Computed values

Q: What does harmonic transition-state theory on RPBE//rev-vdW-DF2 give for the surface reaction SiCl4* → SiCl3* + Cl* on the Si-terminated IrSi(011) surface (axes b < a < c)?
A: The log10(k_rev/s⁻¹) at 300 °C, per site at unit coverages is -8.4 and the log10 of the reaction probability per incident gas molecule at 300 °C is -15.6.

Q: What does PBEsol give for Co_Si in Si (q = +1) (remark: from a small supercell, whose images affect the defect strongly; sensitive to a small gap between the defect's levels)?
A: The spring constant along the Co–Si axis for each of the 4 nearest Si atoms is 7.5 eV/Å².

Q: What does HSE06 on r2SCAN geometries give for a Ga atom (bonded to 4 O; 2.46 Å from the defect) at interstitial H (charge -1; as a hydroxyl; nearest metals Ga at 2.5 Å, In at 2.7 Å, In at 3.0 Å, In at 3.0 Å and In at 3.3 Å) in amorphous In-Ga-Zn-O (In:Ga:Zn = 3:1:1) (remark: such values missed their lab check; a learned potential made the glass; it may ionize in a larger cell; metals trap two of the electrons, and in HSE06 such forms are almost never as stable as charge +1; includes a lasting rearrangement of the glass)?
A: The C_Q(⁷¹Ga) is 10.3 MHz.

Q: What does PBEsol ΔSCF on r2SCAN+rVV10 geometries give for a Si atom (in C3H9Si; bonded to 3 C, and to O of the surface) of reacted SiHMe3 (split into C3H9Si (on O) and H (on Ru)) on Ru(0001)-(2×2) with 0.25 ML of O in hcp sites (surface coverage 0.99 nm⁻²) (remark: its lab check passed, but had no case like this; other products may be lower)?
A: The binding energy Eb of the silicon 2p3/2 level with respect to the Fermi energy after calibration to one experimental line is 100.75 eV.

Q: What does r2SCAN+rVV10 give for MoCl5 adsorbed on a full inhibitor layer of butylphosphonic acid (bound by BuPO3H2 + OH* → PC4H10O3* + H2O; 4.7 per nm²) on a-Ta2O5 with an OH site density of 4.7 sites/nm² (1.27 nm² surface unit cell) (remark: one patch of a glass that a learned potential made; the slab has a lower form)?
A: The d(Cl_mol···H_inh), shortest is 2.75 Å, the precursor Mo height relative to the top of the undisturbed layer (highest heavy atom) is 0.7 Å and the sum of the Bader net atomic charges over the adsorbed molecule is 0.00 e.

Q: What does optB88-vdW//rev-vdW-DF2 give for HCHO* dissociation to HCO* + H* at the (321) surface of molybdenum (remark: not checked against measurements)?
A: The reaction energy for separately adsorbed reactants and products is -0.40 eV.

Q: What does rev-vdW-DF2 give for Ti–Cl bond scission of TiCl* to Ti* + Cl* over the Al termination of Al3Ti(110) (remark: this method puts whole depositions too far uphill)?
A: The reaction energy for separately adsorbed reactants and products is 0.92 eV.

Q: What does rev-vdW-DF2 give for CH3NC(CH3)NCH* → CH2NC(CH3)NCH* + H* on Al/Co-terminated CoAl(110) (remark: this method missed its lab check)?
A: The energy barrier for the surface reaction from the adsorbed initial state is 0.72 eV.

Q: What does r2SCAN-D4//ωB97X-D3(BJ) give for Ir(PF3)3 → Ir(PF3)2 + PF3 (gas phase) (remark: not checked against measurements)?
A: The bond dissociation energy at 0 K is 2.07 eV.

Task: estimate the rev-vdW-DF2 result for a 3-atom palladium nucleus on the clean monoclinic HfO2(-111) surface (unreacted with the surface) (remark: the same calculation in r2SCAN+rVV10 missed its lab check).
Answer: energy of the heaped or upright form less the flat-lying form 0.09 eV

Q: What does harmonic transition-state theory on rev-vdW-DF2 give for the reaction Si2H6* → SiH3SiH2* + H* on Rh(111) precovered with 6.0 Cl per nm² (1.01 nm² cell) (remark: this method missed its lab check on clean surfaces' barriers; it may split as it lands; the saddle has no imaginary mode on a rigid slab; the saddle is mainly another motion than the bond's breaking)?
A: The log10 of the forward rate constant in s⁻¹ at 200 °C is 11.4, the log10 of the forward rate constant in s⁻¹ at 300 °C is 11.5 and the log10 of the forward rate constant in s⁻¹ at 400 °C is 11.5.

Task: estimate the B2GP-PLYP-D3(BJ)//ωB97X-D3(BJ) result for the gas-phase dissociative ionization e⁻ + CuF(vtms) → CuF⁺ + SiMe3(vinyl) + 2 e⁻ (vtms: vinyltrimethylsilane) (remark: not checked against measurements).
Answer: thermochemical threshold at 0 K 13.10 eV

Q: What does PBEsol give for the bcc W grain boundary (Σ13, symmetric tilt, plane (510), rotation axis [001]) (remark: the same calculation in r2SCAN missed its lab check)?
A: The excess energy of the grain boundary per unit area is 2.357 J m⁻².

Task: estimate the r2SCAN+rVV10 result for ZrCl4 on β-Ga2O3(010) with a fluorinated surface of 2.9 terminal and 8.7 bridging F per nm² (adsorbed as the whole molecule, 0.73 per square nanometre) (remark: the surface is metastable, as it has a lower form; a bond of the surface opens).
Answer: minimum Cl-Ga distance between adsorbate Cl and surface Ga 2.22 Å, minimum Zr-F distance between adsorbate Zr and surface F 2.18 Å, minimum Zr-O distance between adsorbate Zr and surface O 2.31 Å and maximum change in Zr–Cl bond length upon adsorption 0.371 Å

Q: What does LAK + Landauer transport give for the O-decorated Σ3(111)/[1-10] coherent twin GB in fcc-Al (interstitial impurity, 1.21 impurity atoms per nm²) (remark: the same calculation in r2SCAN missed its lab check on pure metals' clean boundaries; the solute hardly binds there; the solute's site lies off the boundary plane; may not be converged)?
A: The excess specific resistance relative to the clean boundary is 0.058 fΩ m², the specific resistance (resistance × area) is 0.192 fΩ m², the 1 − T̄ (T̄ = mean electron transmission probability) is 20.9 % and the G/A (Landauer) is 1.086 ×10¹⁵ S/m².

Q: What does r2SCAN give for a Ga atom (bonded to 4 O; 2.98 Å from the defect) at interstitial H (charge +1; as a hydroxyl; nearest metals Zn at 2.4 Å, Zn at 2.6 Å, In at 2.7 Å, Ga at 3.0 Å and In at 3.0 Å) in amorphous InGaZnO4 generated with a cooling rate of 270 K/ps (remark: not checked against measurements; a learned potential made the glass; includes a lasting rearrangement of the glass; without the cell's charged background, about 0.2 eV higher per unit of positive charge; with the core hole its sign may differ)?
A: The initial-state Ga 1s core-level shift (CLS) from the mean Ga binding energy in the defect-free film is -0.06 eV and the initial-state ΔBE(Ga 1s) vs. the same atom without the defect is 0.04 eV.

Task: estimate the RPBE//rev-vdW-DF2 result for δ-MoN [P6_3mc, No. 186] (remark: not checked against measurements).
Answer: formation energy from the elements -0.2 eV atom⁻¹
Experiment gives MoN (phase not stated) a formation enthalpy of -17 kcal/mol.

Q: What does rev-vdW-DF2 on r2SCAN+rVV10 geometries give for the reaction Si-H + NH3 → Si-NH2 + H2 of one molecule with one Si-H bond in hydrogenated a-SiCN containing 39 atom % H (Si36N22C28H54 supercell) (one representative scissile bond of 1.47 Å, first coordination shells: 1 H and 3 N around the attacked Si, 1 Si around the leaving H) (remark: the same calculation in r2SCAN+rVV10 missed its lab check on reaction energies; the glass is a bond-switching model)?
A: The reaction energy E_rxn (w.r.t. the isolated molecule and bare glass, by-product outgassed, negative if downhill) is -0.32 eV.

Task: estimate the r2SCAN result for an O atom (bonded to 2 Ga and 1 Zn; 2.97 Å from the defect) at an O vacancy holding one H (charge +1; as H on metal; the missing O was bonded to 3 Ga; nearest metals Ga at 1.8 Å, Ga at 2.0 Å, Ga at 2.3 Å, Zn at 3.2 Å and Ga at 3.3 Å) in a-Ga-Zn-O (cation ratio Ga:Zn = 2:1) (remark: not checked against measurements; a learned potential made the glass; without the cell's charged background, about 0.2 eV higher per unit of positive charge; with the core hole its sign may differ).
Answer: initial-state O 1s core-level shift (CLS) from the mean O binding energy in the defect-free film 0.16 eV and initial-state ΔBE(O 1s) vs. the same atom without the defect 0.16 eV

Task: estimate the PBEsol on r2SCAN geometries result for an interstitial Al in porous organosilicate glass (SiCOH) (methyl:Si ratio 2:3) (ground-state site in each structural model, averaged over models) (remark: not checked against measurements; the glass is a bond-switching model).
Answer: double donor level (2+/1+) above Ev 0.12 eV and donor level (1+/0) above Ev 4.18 eV

Q: What does r2SCAN give for an H atom (neighbours Ga at 1.66 Å (which has 3 O), Zn at 1.83 Å (3 O), In at 2.20 Å (5 O); nearest O at 2.65 and 2.66 Å) at an O vacancy holding one H (charge 0; as H on metal; the missing O was bonded to 1 In, 1 Ga and 2 Zn; nearest metals Zn at 1.9 Å, Ga at 2.0 Å, In at 2.1 Å, Zn at 2.3 Å and Zn at 3.4 Å) in amorphous In-Ga-Zn oxide (In:Ga:Zn = 1:1:2) (remark: not checked against measurements; a learned potential made the glass; it may ionize in a larger cell; this form is never the stable one in HSE06)?
A: The ¹H Fermi contact hyperfine coupling is 7.5 MHz, the ¹H hyperfine interaction along the principal axis of weakest coupling is 6.6 MHz, the principal hyperfine parameter Aii of ¹H (second largest in magnitude) is 7.1 MHz and the ¹H A-tensor principal value (largest by absolute value) is 8.8 MHz.

Q: What does RPBE give for Ca on Si's site paired with one Si vacancy in CaSi [Cmcm] (remark: the same calculation in r2SCAN missed its lab check on diffusion in compounds; uses lower magnetic states in which it wasn't relaxed)?
A: The activation energy for migration along [001] is 1.59 eV, the c-axis diffusion activation energy Q, E_f + Em, stoichiometric composition at 300 °C is 4.96 eV and the c-direction migration barrier Em (reference: lowest metastable intermediate on the path) is 0.74 eV.

Task: estimate the LDA result for ZrO2 with the monoclinic P21/c structure and 9.38% cationic substitution by Ce (0 GPa, Zr29Ce3O64 quasirandom supercell, single configuration).
Answer: direction-averaged clamped-strain static permittivity 20.7, lowest principal static κ at fixed strain 17.3, middle eigenvalue of the static dielectric tensor at fixed strain 21.4 and largest eigenvalue of the static dielectric tensor at fixed strain 23.4

Task: estimate the LAK on r2SCAN geometries result for a Zn atom (bonded to 4 O; 3.79 Å from the defect) at interstitial H (charge -1; as H on metal; nearest metals In at 2.1 Å, In at 2.2 Å, In at 2.2 Å, In at 2.9 Å and Zn at 2.9 Å) in amorphous In-Ga-Zn-O (In:Ga:Zn = 5:1:6) (remark: such values missed their lab check; a learned potential made the glass; usually not the lowest form at this charge).
Answer: nuclear quadrupole coupling constant C_Q of ⁶⁷Zn 17.0 MHz